Computed values

monoclinic InBiS4 (space group P2/c) was studied in MACE-MPA-0 (machine-learned potential), where its volume per atom equals 25 Å3/atom.

tetragonal HfLiNi (space group I4mm) was studied in optPBE-vdW, where its volume per atom equals 15 Å3/atom.

ScGeSb (space group P4/nmm) was studied in r2SCAN+rVV10, where its volume per atom equals 21 Å3/atom.

Hf2InC (space group R-3m) was studied in DFT-HSE06, where its volume per atom equals 18 Å3/atom.

orthorhombic ReNi2 (space group Cmcm) was studied in mBEEF, where its volume per atom equals 11 Å3/atom.

tetragonal ordered ZnS0.25Te0.75 (space group I-42m) was studied in Stillinger-Weber (force field), where its volume per atom equals 26 Å3/atom.

Within BLYP, orthorhombic YZn2Ga2 (space group Fmmm) is found to have a volume per atom of 20 Å3/atom.

tetragonal PdIn2 (space group I4/mcm) was studied in HISS+SOC, where its volume per atom equals 20 Å3/atom.

Within DFT-r2SCAN, orthorhombic GaAl2As3 (space group Imm2) is found to have a volume per atom of 23 Å3/atom.

monoclinic CoAsO4 (space group C2/m) was studied in PET-OMAD-S+D3(BJ) (machine-learned potential), where its volume per atom equals 10 Å3/atom.

monoclinic Ga2S2Te (space group Cc) (uniaxial strain ∥ [100]: +1.5%) was studied in DFT-HSE06, where its volume per atom equals 27 Å3/atom.

Within LAK, KNa2BiO4 (space group I-42m) is found to have a volume per atom of 17 Å3/atom.